Relaxed structures from a DFT study of the etch step (*O)2SiF2 + H(g) → (*O)SiHF2 + *O• (H• breaking the Si-O back bond, from the Si side; once the site has reacted with 1 HF) on amorphous SiO2 with 4.1 OH per nm²

They can include metastable forms, forms that only their symmetry keeps from distorting, and reference structures, such as a clean host or a free molecule. Many lattices were held, and may come from another functional. Learned potentials proposed many of the starting structures, and made any amorphous part.

A slab (2 F, 13 H, 59 O and 29 Si atoms, net moment 1 μB), relaxed in r2SCAN+rVV10 with the first 34 atoms held:
103
Lattice="12.0481 0 0 -0.1842 12.0409 0 0 0 25" pbc="T T F"
H 6.495 8.504 6
H 1.397 2.37 6.221
H 5.891 4.253 6.189
H 11.44 11.547 6.235
O 0.269 11.591 6.618
O 0.771 2.226 6.933
O 8.161 3.645 7.092
H 10.633 4.226 7.212
Si 6.606 3.958 7.436
Si 6.571 8.685 7.449
Si 0.771 0.764 7.654
O 7.192 10.182 7.744
H 2.94 4.14 7.884
Si 9.444 3.98 8.027
O 5.941 2.668 8.148
O 7.549 7.546 8.092
O 5.076 8.57 8.086
O 2.237 0.405 8.21
O 6.488 5.182 8.481
O 9.145 0.083 8.704
O 11.695 0.874 8.784
O 9.067 5.368 8.81
O 3.884 10.753 8.875
O 9.703 2.679 8.951
Si 7.654 6.183 8.968
Si 7.948 10.878 9.001
Si 3.326 0.06 9.347
Si 10.2 1.178 9.301
Si 4.285 9.267 9.312
O 8.806 9.659 9.647
O 2.968 8.441 9.835
O 6.863 11.426 10.101
O 5.329 9.28 10.562
O 2.308 11.819 10.685
Si 2.937 4.256 9.358
O 2.964 5.856 9.499
Si 5.351 2.517 9.647
O 4.485 1.145 9.662
O 4.31 3.694 10.006
O 1.705 3.562 10.198
O 7.37 6.474 10.533
O 6.614 2.663 10.643
Si 2.869 7.017 10.59
O 10.249 1.008 10.9
Si 9.294 9.553 11.191
O 10.858 9.891 11.348
O 1.462 6.78 11.359
O 4.178 7.033 11.565
Si 1.285 3.219 11.745
Si 7.17 11.572 11.708
O 9.021 8.08 11.767
O 11.733 2.973 11.862
O 9.075 3.12 11.936
Si 4.998 8.404 11.912
Si 7.519 2.597 11.991
Si 7.708 7.153 11.951
Si 10.365 2.124 12.073
O 8.428 10.619 12.051
Si 2.072 0.268 12.155
O 7.72 1.006 12.195
O 2.075 1.887 12.263
O 0.384 11.77 12.339
O 6.45 8.038 12.494
Si 11.705 10.361 12.635
O 1.677 4.504 12.675
Si 1.219 6.059 12.796
O 5.983 11.178 12.756
O 4.028 9.228 12.902
O 0.693 9.179 13
O 8.029 6.096 13.116
O 6.724 3.333 13.173
O 11.734 6.145 13.343
O 2.816 11.594 13.279
O 10.359 1.332 13.483
H 7.222 3.871 13.809
O 2.057 7.013 13.835
O 10.741 10.708 13.892
Si 3.433 10.268 13.98
Si 1.315 8.398 14.293
Si 6.048 11.298 14.382
Si 10.567 0.127 14.527
Si 8.214 6.38 14.712
O 6.5 0.753 14.891
Si 11.31 6.572 14.879
O 9.738 6.878 14.935
O 2.366 9.464 14.915
O 4.632 10.77 14.95
O 7.126 10.235 15.047
H 7.266 8.384 15.163
O 0.097 7.935 15.261
O 7.946 4.932 15.388
O 7.183 7.437 15.351
O 8.995 11.864 15.36
O 11.741 0.656 15.517
F 8.533 2.332 15.465
H 8.872 10.947 15.64
O 11.755 5.442 15.948
Si 7.23 1.638 16.021
H 11.289 4.602 15.957
H 7.266 4.837 16.061
H 0.021 0.064 16.197
F 6.254 2.844 16.366
H 7.493 0.924 17.266

A slab (2 F, 13 H, 59 O and 29 Si atoms, net moment 1 μB), relaxed in r2SCAN+rVV10 with the first 34 atoms held:
103
Lattice="12.0481 0 0 -0.1842 12.0409 0 0 0 25" pbc="T T F"
H 6.495 8.504 6
H 1.397 2.37 6.221
H 5.891 4.253 6.189
H 11.44 11.547 6.235
O 0.269 11.591 6.618
O 0.771 2.226 6.933
O 8.161 3.645 7.092
H 10.633 4.226 7.212
Si 6.606 3.958 7.436
Si 6.571 8.685 7.449
Si 0.771 0.764 7.654
O 7.192 10.182 7.744
H 2.94 4.14 7.884
Si 9.444 3.98 8.027
O 5.941 2.668 8.148
O 7.549 7.546 8.092
O 5.076 8.57 8.086
O 2.237 0.405 8.21
O 6.488 5.182 8.481
O 9.145 0.083 8.704
O 11.695 0.874 8.784
O 9.067 5.368 8.81
O 3.884 10.753 8.875
O 9.703 2.679 8.951
Si 7.654 6.183 8.968
Si 7.948 10.878 9.001
Si 3.326 0.06 9.347
Si 10.2 1.178 9.301
Si 4.285 9.267 9.312
O 8.806 9.659 9.647
O 2.968 8.441 9.835
O 6.863 11.426 10.101
O 5.329 9.28 10.562
O 2.308 11.819 10.685
Si 2.943 4.261 9.354
O 2.975 5.86 9.494
Si 5.349 2.515 9.646
O 4.485 1.143 9.659
O 4.312 3.694 10.005
O 1.706 3.572 10.186
O 7.348 6.487 10.524
O 6.609 2.648 10.642
Si 2.868 7.017 10.586
O 10.243 1.018 10.904
Si 9.291 9.542 11.191
O 1.455 6.785 11.344
O 10.844 9.901 11.367
O 4.172 7.034 11.568
Si 1.278 3.232 11.73
Si 7.178 11.562 11.704
O 11.721 3.01 11.821
O 9.015 8.067 11.762
O 9.049 3.123 11.922
Si 7.7 7.145 11.947
Si 4.992 8.403 11.916
Si 7.501 2.582 11.998
Si 2.061 0.276 12.15
Si 10.36 2.154 12.063
O 8.414 10.594 12.057
O 7.708 0.989 12.208
O 2.063 1.898 12.249
O 0.371 11.789 12.319
O 6.444 8.028 12.511
O 1.674 4.514 12.665
Si 11.67 10.404 12.659
Si 1.21 6.068 12.781
O 5.993 11.139 12.762
O 4.022 9.234 12.903
O 0.639 9.206 13.035
O 8.034 6.049 13.064
O 6.685 3.283 13.181
O 11.722 6.141 13.32
O 2.799 11.597 13.275
O 10.379 1.419 13.497
O 2.033 7.031 13.82
H 7.198 3.713 13.89
O 10.711 10.81 13.898
Si 3.405 10.268 13.982
Si 1.28 8.404 14.302
Si 6.045 11.182 14.381
Si 10.645 0.241 14.576
Si 8.273 6.18 14.663
O 7.21 10.061 14.806
Si 11.308 6.545 14.864
O 9.73 6.838 14.926
O 2.344 9.461 14.918
O 4.604 10.757 14.954
O 6.636 0.54 15.062
O 8.197 4.62 15.115
O 0.075 7.91 15.271
H 7.137 8.006 15.286
H 8.72 11.219 15.332
O 11.926 0.783 15.416
O 7.152 7.05 15.428
O 9.193 12.035 15.563
H 11.505 4.485 15.738
O 11.766 5.394 15.906
H 8.088 4.329 16.023
H 0.118 0.308 16.215
Si 6.83 1.144 16.548
F 7.839 2.361 16.515
F 5.453 1.758 17.011
H 7.263 0.149 17.523

A slab (2 F, 13 H, 59 O and 29 Si atoms, net moment 1 μB), relaxed in r2SCAN+rVV10 with the first 34 atoms held:
103
Lattice="12.0481 0 0 -0.1842 12.0409 0 0 0 25" pbc="T T F"
H 6.495 8.504 6
H 1.397 2.37 6.221
H 5.891 4.253 6.189
H 11.44 11.547 6.236
O 0.269 11.59 6.618
O 0.771 2.226 6.933
O 8.161 3.645 7.092
H 10.634 4.226 7.212
Si 6.606 3.958 7.436
Si 6.571 8.685 7.449
Si 0.771 0.764 7.654
O 7.192 10.182 7.744
H 2.94 4.14 7.884
Si 9.444 3.98 8.027
O 5.941 2.668 8.148
O 7.549 7.546 8.092
O 5.076 8.57 8.086
O 2.237 0.405 8.21
O 6.488 5.182 8.481
O 9.145 0.083 8.704
O 11.695 0.874 8.784
O 9.067 5.368 8.81
O 3.884 10.753 8.875
O 9.703 2.679 8.951
Si 7.654 6.183 8.968
Si 7.948 10.878 9
Si 3.326 0.06 9.346
Si 10.2 1.178 9.301
Si 4.285 9.267 9.312
O 8.806 9.659 9.647
O 2.968 8.441 9.835
O 6.863 11.426 10.101
O 5.329 9.28 10.562
O 2.308 11.819 10.685
Si 2.959 4.263 9.348
O 2.962 5.862 9.482
Si 5.351 2.515 9.646
O 4.476 1.153 9.661
O 4.332 3.711 10.003
O 1.736 3.549 10.178
O 7.359 6.473 10.531
Si 2.871 7.015 10.582
O 6.604 2.635 10.655
O 10.265 1.029 10.906
Si 9.266 9.544 11.199
O 1.459 6.779 11.346
O 10.817 9.92 11.381
O 4.185 7.015 11.547
Si 1.305 3.229 11.72
Si 7.139 11.55 11.718
O 11.741 3.047 11.78
O 9.012 8.062 11.762
O 9.062 3.139 11.892
Si 4.986 8.397 11.909
Si 10.386 2.197 12.025
Si 7.526 2.566 11.987
Si 7.695 7.143 11.957
O 8.378 10.58 12.058
Si 2.073 0.255 12.161
O 7.742 0.98 12.208
O 2.052 1.882 12.264
O 0.383 11.767 12.353
O 6.433 8.02 12.509
O 1.717 4.505 12.655
Si 11.639 10.402 12.679
O 5.93 11.174 12.737
Si 1.225 6.052 12.78
O 3.966 9.205 12.86
O 8.032 6.069 13.1
O 0.569 9.183 13.073
O 6.754 3.298 13.191
O 11.736 6.087 13.324
O 2.822 11.592 13.286
O 10.45 1.497 13.485
O 2.028 7.023 13.824
H 7.287 3.781 13.853
O 10.654 10.859 13.895
H 4.294 2.508 13.951
Si 3.417 10.235 13.979
Si 1.263 8.389 14.317
Si 5.991 11.345 14.379
Si 10.708 0.304 14.534
Si 8.236 6.233 14.706
O 6.14 0.875 14.781
Si 11.32 6.484 14.861
O 2.332 9.445 14.906
O 4.638 10.656 14.933
O 9.745 6.758 14.968
O 7.252 10.573 15.015
Si 5.039 2.009 15.098
O 8.027 4.718 15.268
O 0.07 7.86 15.287
H 7.238 8.177 15.304
H 8.015 11.109 15.307
O 7.183 7.219 15.424
O 9.396 0.359 15.547
O 12.026 0.519 15.451
O 11.788 5.233 15.785
H 0.108 1.37 15.88
F 5.757 3.189 15.886
H 7.354 4.54 15.933
F 3.988 1.426 16.132
H 11.762 5.344 16.738

A slab (2 F, 13 H, 59 O and 29 Si atoms, net moment 1 μB), relaxed in r2SCAN+rVV10 with the first 34 atoms held:
103
Lattice="12.0481 0 0 -0.1842 12.0409 0 0 0 25" pbc="T T F"
H 6.495 8.504 6
H 1.397 2.37 6.221
H 5.891 4.253 6.189
H 11.44 11.547 6.235
O 0.269 11.591 6.618
O 0.771 2.226 6.933
O 8.161 3.645 7.092
H 10.633 4.226 7.212
Si 6.606 3.958 7.436
Si 6.571 8.685 7.449
Si 0.771 0.764 7.654
O 7.192 10.182 7.744
H 2.94 4.14 7.884
Si 9.444 3.98 8.027
O 5.941 2.668 8.148
O 7.549 7.546 8.092
O 5.076 8.57 8.086
O 2.237 0.405 8.21
O 6.488 5.182 8.481
O 9.145 0.083 8.704
O 11.695 0.874 8.784
O 9.067 5.368 8.81
O 3.884 10.753 8.875
O 9.703 2.679 8.951
Si 7.654 6.183 8.968
Si 7.948 10.878 9.001
Si 3.326 0.06 9.347
Si 10.2 1.178 9.301
Si 4.285 9.267 9.312
O 8.806 9.659 9.647
O 2.968 8.441 9.835
O 6.863 11.426 10.101
O 5.329 9.28 10.562
O 2.308 11.819 10.685
Si 2.947 4.268 9.351
O 2.97 5.866 9.495
O 4.483 1.149 9.66
Si 5.349 2.519 9.652
O 4.318 3.705 10.001
O 1.716 3.575 10.186
O 7.34 6.474 10.524
Si 2.87 7.022 10.59
O 6.58 2.667 10.695
O 10.268 1.04 10.905
Si 9.275 9.519 11.193
O 1.455 6.795 11.351
O 10.825 9.895 11.373
O 4.172 7.037 11.571
Si 1.285 3.245 11.728
O 9.02 8.034 11.749
Si 7.152 11.524 11.708
O 11.723 3.058 11.8
O 9.046 3.141 11.916
Si 7.689 7.133 11.948
Si 4.992 8.411 11.92
Si 10.376 2.19 12.048
Si 7.529 2.532 12.005
O 7.785 0.95 12.149
O 8.376 10.539 12.067
Si 2.057 0.272 12.152
O 2.045 1.897 12.249
O 0.365 11.78 12.32
O 6.443 8.027 12.503
O 1.695 4.523 12.667
Si 11.649 10.404 12.66
O 5.955 11.181 12.75
Si 1.218 6.076 12.787
O 4.012 9.238 12.898
O 8.001 6.037 13.075
O 0.612 9.209 13.052
O 6.763 3.041 13.336
O 11.74 6.133 13.349
O 2.798 11.605 13.279
O 10.421 1.467 13.49
O 2.04 7.038 13.832
O 10.663 10.834 13.882
H 7.229 3.645 13.955
Si 3.439 10.288 13.987
Si 1.289 8.42 14.307
H 6.589 1.468 14.398
Si 6.091 11.232 14.395
Si 10.721 0.284 14.542
Si 8.238 6.203 14.677
O 6.69 0.66 14.94
Si 11.297 6.545 14.882
O 9.72 6.814 14.937
O 2.356 9.478 14.91
H 8.091 10.42 14.925
O 4.64 10.774 14.944
O 7.165 10.142 14.959
O 8.064 4.656 15.144
O 0.032 0.721 15.312
O 0.086 7.91 15.278
H 7.136 8.094 15.259
O 7.151 7.136 15.407
O 9.462 0.12 15.555
O 11.586 5.351 15.937
H 8.347 4.294 15.988
H 0.316 0.205 16.071
H 0.441 5.1 16.142
F 8.452 2.328 16.562
Si 8.624 0.752 16.79
F 9.576 0.656 18.07
